Formula  System  Theory  Remark  Result
adsorbate-free InP(001)-2×4 with mixed dimers  reaction Sb2(g) → Sb2* (adsorption of a growth species), periodic cell with a 2.77 nm² cross section  rev-vdW-DF2//r2SCAN+rVV10  not checked against measurements; a bond of the slab itself opens  E_ads (negative = bound) -3.08 eV
clean InAs (111)B substrate with the (2×2) surface structure  reaction Sb2(g) → Sb2* (adsorption of a growth species), 1.92 nm² slab cell  RPBE//r2SCAN+rVV10  not checked against measurements; a bond of the slab itself opens  E_ads (negative for exothermic adsorption) -0.42 eV
AlMe2Cl adsorbed on bare diamond(100), with symmetric dimers (2×1)  associative (non-dissociative) adsorption at 0.99 nm⁻²  ωB97M-V//r2SCAN+rVV10  the same calculation in r2SCAN+rVV10 missed its lab check; partly dissociated, with a bond stretched by over 18%; at best metastable, as a reacted form is lower in r2SCAN+rVV10  adsorption energy referenced to ½ [Me2AlCl]2 -0.75 eV
clean c(4×4)β-reconstructed AlAs(001) surface  reaction InCH3(g) → InCH3* (adsorption of a growth species), periodic cell with a 1.28 nm² cross section  RPBE//r2SCAN+rVV10  not checked against measurements; a bond of the slab itself opens  E_ads (negative = bound) -0.96 eV